DFT results

Al3ZnLa (I-4m2); PBEsol; softest optical mode frequency at q = 0 (negative if unstable): 67.32 cm⁻¹; basal-plane resistivity due to electron-phonon scattering at 300 K: 25.06 micro-ohm cm; e-ph resistivity at 300 K (I ∥ c): 27.46 micro-ohm cm; electron-phonon coupling constant λ: 0.269; electron MFP at 300 K: 10.26 nm
InZrY (P63/mmc); PBEsol; ρ0λ within the basal plane: 20.86 10⁻¹⁶ Ω m²; c-axis resistivity–mean free path product: 6.269 10⁻¹⁶ Ω m²; isotropic Poisson ratio (VRH): 0.306; longitudinal acoustic velocity (polycrystalline average): 4.335 km/s; shear sound speed (polycrystalline): 2.292 km/s; elastic-constant Debye temperature TD: 263.4 K
Al3VZr2 (R-3m), -1.2% uniaxial strain along [0001]; TM; net spin moment: 0.10 μB per atom
MnBa2O2Cl2 (I4/mmm), on the lattice of Sr2MnO2Cl2; r2SCAN+rVV10; net spin moment: 0.71 μB per atom
Al3InN3P (Amm2), on the lattice of GaAl3N3P; r2SCAN; softest optical mode frequency at q = 0 (negative if unstable): 12.27 cm⁻¹
Al2Ga2As3P (Cmm2); PET-OMAD-S (machine-learned potential); cell volume per atom: 22.2 Å³/atom
RhCaTlI6 (P312); PBEsol; elastic stiffness coefficient c13: 11.50 GPa; elastic stiffness coefficient c33: 17.08 GPa; elastic stiffness coefficient c44: 7.43 GPa; isotropic Poisson ratio (VRH): 0.357; longitudinal acoustic velocity (polycrystalline average): 2.074 km/s; shear sound speed (polycrystalline): 0.978 km/s
PtNiV10 (P-1); BLYP (remark: doubtful: it includes the strain energy of another functional's geometry); formation energy per atom: -0.16 eV per atom
NiCo2Fe3 (P2/m); EAM (force field) (remark: doubtful: it relaxed to a cell whose proportions differ from the given one's by over 8%); cell volume per atom: 11.4 Å³/atom
CaF2 (Pnma); sX-LDA; calculated energy band gap: 9.95 eV [observed: CaF2 (Fm-3m): band gap = 12.1 eV (bulk)]
V2Ta2C3 (R3m); r2SCAN (remark: doubtful); basal-plane resistivity due to electron-phonon scattering at 300 K: 110.2 micro-ohm cm; e-ph resistivity at 300 K (I ∥ c): 182.2 micro-ohm cm; electron-phonon coupling constant λ: 0.626; electron MFP at 300 K: 3.624 nm
Ga2InTe2Se (Cm); r2SCAN+D3(BJ); cell volume per atom: 30.7 Å³/atom